According to HSE06 on r2SCAN geometries, a Ga atom (bonded to 5 O; 3.85 Å from the defect) at interstitial H (charge +1; as a hydroxyl; nearest metals Ga at 2.4 Å, In at 2.7 Å, Ga at 2.8 Å, Zn at 2.9 Å and In at 3.5 Å) in amorphous InGaZnO4 of low density (5.53 g/cm³) (remark: such values missed their lab check; a learned potential made the glass) has a ⁷¹Ga quadrupole coupling constant (C_Q) of 9.2 MHz.
According to HSE06 on r2SCAN geometries, a Ga atom (bonded to 4 O; 2.47 Å from the defect) at an O vacancy holding two H (charge +2; as one H on metal and a hydroxyl; the missing O was bonded to 2 Ga and 1 Zn; nearest metals Ga at 1.7 Å, Zn at 1.9 Å, Ga at 2.5 Å, Ga at 3.1 Å and In at 3.5 Å) in non-crystalline In–Ga–Zn oxide with [In]:[Ga]:[Zn] = 1:3:2 (remark: such values missed their lab check; a learned potential made the glass) has a ⁷¹Ga quadrupole coupling constant (C_Q) of 25.3 MHz.
According to DFT-r2SCAN, a Ga atom (bonded to 5 O; 3.81 Å from the defect) at an O vacancy (charge 0; the missing O was bonded to 2 In and 1 Ga; nearest metals In at 2.2 Å, In at 2.3 Å, Ga at 2.9 Å, In at 3.0 Å and Zn at 3.4 Å) in non-crystalline In–Ga–Zn oxide with [In]:[Ga]:[Zn] = 2:3:1 (remark: such values missed their lab check; a learned potential made the glass; it may ionize in a larger cell) has a ⁷¹Ga quadrupole coupling constant (C_Q) of 13.5 MHz and an EFG asymmetry parameter η of 0.41.
At the DFT-r2SCAN level, a Ga atom (bonded to 5 O; to 6 O without the defect; 2.78 Å from the defect) at interstitial H (charge +1; as a hydroxyl; nearest metals Ga at 2.5 Å, Ga at 2.7 Å, Ga at 2.8 Å, Ga at 2.8 Å and Ga at 2.8 Å) in amorphous Ga2O3 (remark: such values missed their lab check; a learned potential made the glass) shows a ⁷¹Ga quadrupole coupling constant (C_Q) of 18.2 MHz and an EFG asymmetry parameter η of 0.64.
According to HSE06 on r2SCAN geometries, a Ga atom (bonded to 5 O; 2.50 Å from the defect) at interstitial H (charge +1; as a hydroxyl; nearest metals Zn at 2.4 Å, Ga at 2.5 Å, Zn at 2.7 Å, Zn at 2.7 Å and Zn at 2.7 Å) in non-crystalline In–Ga–Zn oxide with [In]:[Ga]:[Zn] = 1:1:4 (remark: such values missed their lab check; a learned potential made the glass; includes a lasting rearrangement of the glass) has a ⁷¹Ga quadrupole coupling constant (C_Q) of 15.4 MHz.
At the HSE06 on r2SCAN geometries level, a Ga atom (bonded to 4 O; to 5 O without the defect; 2.11 Å from the defect) at an O vacancy holding two H (charge +2; as one H on metal and a hydroxyl; the missing O was bonded to 3 In and 1 Ga; nearest metals In at 2.1 Å, Ga at 2.1 Å, In at 2.4 Å, In at 2.6 Å and In at 3.3 Å) in amorphous ternary oxide containing indium and gallium in a mole ratio of 2 to 1 (remark: such values missed their lab check; a learned potential made the glass) shows a ⁷¹Ga quadrupole coupling constant (C_Q) of 23.2 MHz.
According to LAK on r2SCAN geometries, a Ga atom (with a share of the trapped electrons; neighbours O at 1.92, 1.92 and 1.93 Å; H at 2.15 Å; nearest metal Ga at 2.44 Å; 1.54 Å from the defect) at an O vacancy holding one H (charge -1; as H on metal; the missing O was bonded to 3 Ga; nearest metals Ga at 1.5 Å, Ga at 1.7 Å, Ga at 1.9 Å, Ga at 3.3 Å and Ga at 3.5 Å) in amorphous ternary oxide containing gallium and zinc in a mole ratio of 5 to 1 (remark: such values missed their lab check; a learned potential made the glass; metals trap two of the electrons, and in HSE06 such forms are almost never as stable as charge +1) has a ⁷¹Ga quadrupole coupling constant (C_Q) of -31.8 MHz and an EFG asymmetry parameter η of 0.08.
According to LAK on r2SCAN geometries, a Ga atom (bonded to 5 O; to 4 O without the defect; 3.53 Å from the defect) at an O vacancy holding one H (charge +1; as H on metal; the missing O was bonded to 3 In and 1 Ga; nearest metals In at 2.0 Å, In at 2.2 Å, In at 2.3 Å, Ga at 2.9 Å and In at 3.7 Å) in amorphous ternary oxide containing indium and gallium in a mole ratio of 3 to 1 (remark: such values missed their lab check; a learned potential made the glass) has a ⁷¹Ga quadrupole coupling constant (C_Q) of -31.7 MHz.
According to HSE06 on r2SCAN geometries, a Ga atom (bonded to 5 O; 3.62 Å from the defect) at interstitial H (charge -1; as H on metal; nearest metals Zn at 1.6 Å, Ga at 1.8 Å, Ga at 2.7 Å, Ga at 3.4 Å and Ga at 3.4 Å) in non-crystalline In–Ga–Zn oxide with [In]:[Ga]:[Zn] = 1:4:1 (remark: such values missed their lab check; a learned potential made the glass; usually not the lowest form at this charge) has a ⁷¹Ga quadrupole coupling constant (C_Q) of -18.8 MHz.
At the DFT-r2SCAN level, a Ga atom (bonded to 4 O; 2.38 Å from the defect) at interstitial H (charge -1; as H on metal; nearest metals Ga at 1.6 Å, Ga at 2.0 Å, Ga at 2.4 Å, In at 3.1 Å and Ga at 3.2 Å) in amorphous ternary oxide containing indium and gallium in a mole ratio of 1 to 5 (remark: such values missed their lab check; a learned potential made the glass; usually not the lowest form at this charge; the sign means little, as η is near 1) shows a ⁷¹Ga quadrupole coupling constant (C_Q) of 18.2 MHz and an EFG asymmetry parameter η of 0.96.
According to LAK on r2SCAN geometries, a Ga atom (bonded to 4 O; 3.87 Å from the defect) at an O vacancy holding one H (charge +1; as H on metal; the missing O was bonded to 4 In; nearest metals In at 2.1 Å, In at 2.3 Å, In at 2.3 Å, In at 2.5 Å and Ga at 3.5 Å) in non-crystalline In–Ga–Zn oxide with [In]:[Ga]:[Zn] = 3:1:2 (remark: such values missed their lab check; a learned potential made the glass) has a ⁷¹Ga quadrupole coupling constant (C_Q) of 12.2 MHz.
According to LAK on r2SCAN geometries, a Ga atom (bonded to 4 O at 1.78 to 1.85 Å) in amorphous ternary oxide containing gallium and zinc in a mole ratio of 1 to 1 (defect-free, quenched sample 1) (remark: such values missed their lab check; a learned potential made the glass) has a ⁷¹Ga quadrupole coupling constant (C_Q) of -15.4 MHz.
At the LAK on r2SCAN geometries level, a Ga atom (bonded to 4 O at 1.82 to 1.89 Å) in non-crystalline In–Ga–Zn oxide with [In]:[Ga]:[Zn] = 1:1:2 (defect-free, quenched sample 5) (remark: such values missed their lab check; a learned potential made the glass) shows a ⁷¹Ga quadrupole coupling constant (C_Q) of 17.0 MHz.
At the DFT-r2SCAN level, a Ga atom (bonded to 4 O; 2.38 Å from the defect) at interstitial H (charge +1; as a hydroxyl; nearest metals Ga at 2.4 Å, In at 2.6 Å, In at 2.7 Å, In at 2.8 Å and In at 3.1 Å) in non-crystalline In–Ga–Zn oxide with [In]:[Ga]:[Zn] = 2:1:3 (remark: such values missed their lab check; a learned potential made the glass) shows a ⁷¹Ga quadrupole coupling constant (C_Q) of 12.2 MHz and an EFG asymmetry parameter η of 0.29.
At the LAK on r2SCAN geometries level, a Ga atom (bonded to 4 O; 3.59 Å from the defect) at interstitial H (charge -1; as H on metal; nearest metals Ga at 1.5 Å, Ga at 2.7 Å, In at 2.8 Å, Ga at 3.0 Å and Ga at 3.0 Å) in non-crystalline In–Ga–Zn oxide with [In]:[Ga]:[Zn] = 1:2:1 (remark: such values missed their lab check; a learned potential made the glass; usually not the lowest form at this charge; includes a lasting rearrangement of the glass) shows a ⁷¹Ga quadrupole coupling constant (C_Q) of 19.1 MHz.
According to LAK on r2SCAN geometries, a Ga atom (bonded to 4 O; 3.98 Å from the defect) at interstitial H (charge -1; as H on metal; nearest metals Ga at 1.6 Å, Ga at 2.1 Å, Ga at 2.9 Å, Zn at 3.1 Å and Zn at 3.2 Å) in amorphous ternary oxide containing gallium and zinc in a mole ratio of 2 to 1 (remark: such values missed their lab check; a learned potential made the glass; usually not the lowest form at this charge; includes a lasting rearrangement of the glass) has a ⁷¹Ga quadrupole coupling constant (C_Q) of 5.6 MHz.